- As1 Nb3 Te3 [P6_3/m, #176], r2SCAN-relaxed structure: LAK ballistic conductance per area (across the (0001) plane) 0.206 ×10¹⁵ S/m², ballistic conductance per area (across the (10-10) plane) 0.101 ×10¹⁵ S/m², ballistic conductance per area (across the (11-20) plane) 0.101 ×10¹⁵ S/m², ballistic conductance per area (across the (10-11) plane) 0.196 ×10¹⁵ S/m²
- C1 Re2 [P6_3/mmc, #194], r2SCAN-relaxed structure: HSE06 ballistic conductance per area (across the (0001) plane) 0.888 ×10¹⁵ S/m², ballistic conductance per area (across the (10-10) plane) 0.494 ×10¹⁵ S/m², ballistic conductance per area (across the (11-20) plane) 0.490 ×10¹⁵ S/m², ballistic conductance per area (across the (10-11) plane) 0.553 ×10¹⁵ S/m²
- Au1 Ga1 Mg1 [P-62m, #189], r2SCAN-relaxed structure: r2SCAN with spin–orbit coupling ballistic conductance per area (across the (0001) plane) 0.503 ×10¹⁵ S/m², ballistic conductance per area (across the (10-10) plane) 0.440 ×10¹⁵ S/m², ballistic conductance per area (across the (11-20) plane) 0.439 ×10¹⁵ S/m², ballistic conductance per area (across the (10-11) plane) 0.526 ×10¹⁵ S/m²
- CaNi2As2 [I4/mmm], r2SCAN structure: r2SCAN with spin–orbit coupling ballistic conductance per area (across the (001) plane) 0.699 ×10¹⁵ S/m², ballistic conductance per area (across the (100) plane) 0.545 ×10¹⁵ S/m², ballistic conductance per area (across the (110) plane) 0.543 ×10¹⁵ S/m², ballistic conductance per area (across the (101) plane) 0.579 ×10¹⁵ S/m², ballistic conductance per area (across the (111) plane) 0.563 ×10¹⁵ S/m²
- Cu1 Sn1 Zr1 [Pnma, #62], geometry optimized at the r²SCAN level, axis convention b < a < c: PBEsol ballistic conductance per area (across the (111) plane) 0.342 ×10¹⁵ S/m²
- Li3In2 [R-3m], r2SCAN structure: r²SCAN ballistic conductance per area (across the (0001) plane) 0.371 ×10¹⁵ S/m², ballistic conductance per area (across the (10-10) plane) 0.462 ×10¹⁵ S/m², ballistic conductance per area (across the (11-20) plane) 0.464 ×10¹⁵ S/m², ballistic conductance per area (across the (10-11) plane) 0.445 ×10¹⁵ S/m²
- Al2 Ir1 Li1 [Fm-3m, #225], r2SCAN-relaxed structure: r2SCAN with spin–orbit coupling ballistic conductance per area (across the (001) plane) 0.839 ×10¹⁵ S/m², ballistic conductance per area (across the (110) plane) 0.840 ×10¹⁵ S/m², ballistic conductance per area (across the (111) plane) 0.834 ×10¹⁵ S/m²
- YNi4B [P6/mmm]: PBEsol (remark: not checked against measurements) ballistic conductance per area (across the (0001) plane) 0.649 ×10¹⁵ S/m², ballistic conductance per area (across the (10-10) plane) 0.346 ×10¹⁵ S/m², ballistic conductance per area (across the (11-20) plane) 0.348 ×10¹⁵ S/m², ballistic conductance per area (across the (10-11) plane) 0.493 ×10¹⁵ S/m², ballistic conductance per area (mean over all planes) 0.488 ×10¹⁵ S/m²
- Au2Ga [Cmc21], r2SCAN structure, axes a < c < b: HSE06 ballistic conductance per area (across the (001) plane) 0.267 ×10¹⁵ S/m², ballistic conductance per area (across the (100) plane) 0.319 ×10¹⁵ S/m², ballistic conductance per area (across the (010) plane) 0.292 ×10¹⁵ S/m², ballistic conductance per area (across the (110) plane) 0.317 ×10¹⁵ S/m², ballistic conductance per area (across the (101) plane) 0.308 ×10¹⁵ S/m², ballistic conductance per area (across the (011) plane) 0.274 ×10¹⁵ S/m²
- Ga1 Ir1 Li2 [F-43m, #216], r2SCAN-relaxed structure: r²SCAN ballistic conductance per area (across the (001) plane) 0.747 ×10¹⁵ S/m², ballistic conductance per area (across the (110) plane) 0.725 ×10¹⁵ S/m², ballistic conductance per area (across the (111) plane) 0.715 ×10¹⁵ S/m²
- Cu2 La1 [P6/mmm, #191], r2SCAN-relaxed structure: r2SCAN with spin–orbit coupling ballistic conductance per area (across the (0001) plane) 0.508 ×10¹⁵ S/m², ballistic conductance per area (across the (10-10) plane) 0.689 ×10¹⁵ S/m², ballistic conductance per area (across the (11-20) plane) 0.714 ×10¹⁵ S/m², ballistic conductance per area (across the (10-11) plane) 0.645 ×10¹⁵ S/m²
- LuCuAs2 [P4/nmm], r2SCAN structure: PBEsol ballistic conductance per area (across the (001) plane) 0.112 ×10¹⁵ S/m², ballistic conductance per area (across the (100) plane) 0.526 ×10¹⁵ S/m², ballistic conductance per area (across the (110) plane) 0.456 ×10¹⁵ S/m², ballistic conductance per area (across the (101) plane) 0.492 ×10¹⁵ S/m², ballistic conductance per area (across the (111) plane) 0.441 ×10¹⁵ S/m²
- Hf1 Os1 Si1 [P-62m, #189], r2SCAN-relaxed structure: LAK ballistic conductance per area (across the (0001) plane) 0.811 ×10¹⁵ S/m², ballistic conductance per area (across the (10-10) plane) 0.262 ×10¹⁵ S/m², ballistic conductance per area (across the (11-20) plane) 0.260 ×10¹⁵ S/m², ballistic conductance per area (across the (10-11) plane) 0.708 ×10¹⁵ S/m²
- Lu1 Os2 Si2 [I4/mmm, #139]: LAK (remark: not checked against measurements) ballistic conductance per area (across the (001) plane) 0.684 ×10¹⁵ S/m², ballistic conductance per area (across the (100) plane) 0.600 ×10¹⁵ S/m², ballistic conductance per area (across the (110) plane) 0.567 ×10¹⁵ S/m², ballistic conductance per area (across the (101) plane) 0.625 ×10¹⁵ S/m², ballistic conductance per area (across the (111) plane) 0.577 ×10¹⁵ S/m², ballistic conductance per area (mean over all planes) 0.634 ×10¹⁵ S/m²
- Be1 Rh1 [Pm-3m, #221], r2SCAN-relaxed structure: LAK ballistic conductance per area (across the (001) plane) 1.31 ×10¹⁵ S/m², ballistic conductance per area (across the (110) plane) 1.33 ×10¹⁵ S/m², ballistic conductance per area (across the (111) plane) 1.35 ×10¹⁵ S/m²
- La1 Ni1 Sn2 [Cmcm, #63], DFT-r2SCAN optimised structure, a_0 < c_0 < b_0: r2SCAN with spin–orbit coupling ballistic conductance per area (across the (001) plane) 0.452 ×10¹⁵ S/m², ballistic conductance per area (across the (100) plane) 0.429 ×10¹⁵ S/m², ballistic conductance per area (across the (010) plane) 0.331 ×10¹⁵ S/m², ballistic conductance per area (across the (110) plane) 0.427 ×10¹⁵ S/m², ballistic conductance per area (across the (101) plane) 0.435 ×10¹⁵ S/m², ballistic conductance per area (across the (011) plane) 0.450 ×10¹⁵ S/m²
- B3 V2 [Cmcm, #63], r2SCAN cell and atomic positions, with b > a > c: r²SCAN ballistic conductance per area (across the (001) plane) 0.860 ×10¹⁵ S/m², ballistic conductance per area (across the (100) plane) 0.750 ×10¹⁵ S/m², ballistic conductance per area (across the (010) plane) 0.612 ×10¹⁵ S/m², ballistic conductance per area (across the (110) plane) 0.747 ×10¹⁵ S/m², ballistic conductance per area (across the (101) plane) 0.768 ×10¹⁵ S/m², ballistic conductance per area (across the (011) plane) 0.855 ×10¹⁵ S/m²
- P4 Ru6 Sc1 [P-6m2, #187], r2SCAN-relaxed structure: LAK ballistic conductance per area (across the (0001) plane) 0.609 ×10¹⁵ S/m², ballistic conductance per area (across the (10-10) plane) 0.230 ×10¹⁵ S/m², ballistic conductance per area (across the (11-20) plane) 0.231 ×10¹⁵ S/m², ballistic conductance per area (across the (10-11) plane) 0.528 ×10¹⁵ S/m²
- B2 Ir1 V2 [Pnnm, #58], r2SCAN cell and atomic positions, with b > a > c: LAK ballistic conductance per area (across the (111) plane) 0.633 ×10¹⁵ S/m²
- orthorhombic TiNiSi, geometry optimized at the r²SCAN level, axis convention b < a < c: PBEsol ballistic conductance per area (across the (001) plane) 0.0644 ×10¹⁵ S/m², ballistic conductance per area (across the (100) plane) 0.0642 ×10¹⁵ S/m², ballistic conductance per area (across the (010) plane) 0.0845 ×10¹⁵ S/m², ballistic conductance per area (across the (110) plane) 0.0815 ×10¹⁵ S/m², ballistic conductance per area (across the (101) plane) 0.0651 ×10¹⁵ S/m², ballistic conductance per area (across the (011) plane) 0.0811 ×10¹⁵ S/m²
- NbAu2 [P6/mmm]: r2SCAN with spin–orbit coupling (remark: not checked against measurements; the lattice has imaginary phonons at 295 K in one or more functionals) ballistic conductance per area (across the (0001) plane) 0.613 ×10¹⁵ S/m², ballistic conductance per area (across the (10-10) plane) 0.248 ×10¹⁵ S/m², ballistic conductance per area (across the (11-20) plane) 0.255 ×10¹⁵ S/m², ballistic conductance per area (across the (10-11) plane) 0.555 ×10¹⁵ S/m², ballistic conductance per area (mean over all planes) 0.426 ×10¹⁵ S/m²
- Ga2 Li1 Pt1 [Fm-3m, #225]: RPBE (remark: not checked against measurements) ballistic conductance per area (across the (001) plane) 0.665 ×10¹⁵ S/m², ballistic conductance per area (across the (110) plane) 0.646 ×10¹⁵ S/m², ballistic conductance per area (across the (111) plane) 0.665 ×10¹⁵ S/m², ballistic conductance per area (mean over all planes) 0.658 ×10¹⁵ S/m²
- B3 Ni1 W3 [Cmcm, #63], relaxed using the r2SCAN functional, a the shortest axis and c the longest: r²SCAN ballistic conductance per area (across the (001) plane) 0.475 ×10¹⁵ S/m², ballistic conductance per area (across the (100) plane) 0.477 ×10¹⁵ S/m², ballistic conductance per area (across the (010) plane) 0.537 ×10¹⁵ S/m², ballistic conductance per area (across the (110) plane) 0.490 ×10¹⁵ S/m², ballistic conductance per area (across the (101) plane) 0.478 ×10¹⁵ S/m², ballistic conductance per area (across the (011) plane) 0.539 ×10¹⁵ S/m²
- B3 Co1 Mo3 [Cmcm, #63], relaxed using the r2SCAN functional, a the shortest axis and c the longest: LAK ballistic conductance per area (across the (111) plane) 0.502 ×10¹⁵ S/m²
- rutile TaO2 [P42/mnm], r2SCAN structure: HSE06 (remark: the lattice has imaginary phonons at 295 K in one or more functionals) ballistic conductance per area (across the (001) plane) 0.819 ×10¹⁵ S/m², ballistic conductance per area (across the (100) plane) 0.287 ×10¹⁵ S/m², ballistic conductance per area (across the (110) plane) 0.289 ×10¹⁵ S/m², ballistic conductance per area (across the (101) plane) 0.746 ×10¹⁵ S/m², ballistic conductance per area (across the (111) plane) 0.698 ×10¹⁵ S/m²
- La1 Pt1 [Cmcm, #63]: TASK (remark: not checked against measurements) ballistic conductance per area (across the (001) plane) 0.803 ×10¹⁵ S/m², ballistic conductance per area (across the (100) plane) 0.635 ×10¹⁵ S/m², ballistic conductance per area (across the (010) plane) 0.552 ×10¹⁵ S/m², ballistic conductance per area (across the (110) plane) 0.646 ×10¹⁵ S/m², ballistic conductance per area (across the (101) plane) 0.751 ×10¹⁵ S/m², ballistic conductance per area (across the (011) plane) 0.768 ×10¹⁵ S/m²
- Ca1 Mg1 Pb1 [Pnma, #62], geometry optimized at the r²SCAN level, axis convention b < a < c: r²SCAN (remark: its Fermi surface is small, so slight doping could change this greatly) ballistic conductance per area (across the (111) plane) 0.0103 ×10¹⁵ S/m²
- B2 Co3 Zr1 [P6/mmm, #191]: PBEsol (remark: not checked against measurements; the lattice has imaginary phonons at 295 K in one or more functionals) ballistic conductance per area (across the (0001) plane) 1.23 ×10¹⁵ S/m², ballistic conductance per area (across the (10-10) plane) 0.423 ×10¹⁵ S/m², ballistic conductance per area (across the (11-20) plane) 0.416 ×10¹⁵ S/m², ballistic conductance per area (across the (10-11) plane) 1.05 ×10¹⁵ S/m², ballistic conductance per area (mean over all planes) 0.769 ×10¹⁵ S/m²
- TaRuP [Pnma], r2SCAN structure, axes b < a < c: PBEsol ballistic conductance per area (across the (001) plane) 0.141 ×10¹⁵ S/m², ballistic conductance per area (across the (100) plane) 0.203 ×10¹⁵ S/m², ballistic conductance per area (across the (010) plane) 0.220 ×10¹⁵ S/m², ballistic conductance per area (across the (110) plane) 0.221 ×10¹⁵ S/m², ballistic conductance per area (across the (101) plane) 0.184 ×10¹⁵ S/m², ballistic conductance per area (across the (011) plane) 0.210 ×10¹⁵ S/m²
- Y3 Zn11 [Immm, #71], relaxed using the r2SCAN functional, a the shortest axis and c the longest: LAK ballistic conductance per area (across the (001) plane) 0.404 ×10¹⁵ S/m², ballistic conductance per area (across the (100) plane) 0.556 ×10¹⁵ S/m², ballistic conductance per area (across the (010) plane) 0.375 ×10¹⁵ S/m², ballistic conductance per area (across the (110) plane) 0.534 ×10¹⁵ S/m², ballistic conductance per area (across the (101) plane) 0.547 ×10¹⁵ S/m², ballistic conductance per area (across the (011) plane) 0.401 ×10¹⁵ S/m²
- Ca1 Ni2 Si2 [I4/mmm, #139]: TASK (remark: not checked against measurements) ballistic conductance per area (across the (001) plane) 0.635 ×10¹⁵ S/m², ballistic conductance per area (across the (100) plane) 0.832 ×10¹⁵ S/m², ballistic conductance per area (across the (110) plane) 0.796 ×10¹⁵ S/m², ballistic conductance per area (across the (101) plane) 0.828 ×10¹⁵ S/m², ballistic conductance per area (across the (111) plane) 0.807 ×10¹⁵ S/m², ballistic conductance per area (mean over all planes) 0.790 ×10¹⁵ S/m²
- B11 TiAu, r2SCAN-relaxed structure: r²SCAN ballistic conductance per area (across the (001) plane) 0.339 ×10¹⁵ S/m², ballistic conductance per area (across the (100) plane) 0.634 ×10¹⁵ S/m², ballistic conductance per area (across the (110) plane) 0.584 ×10¹⁵ S/m², ballistic conductance per area (across the (101) plane) 0.578 ×10¹⁵ S/m², ballistic conductance per area (across the (111) plane) 0.561 ×10¹⁵ S/m²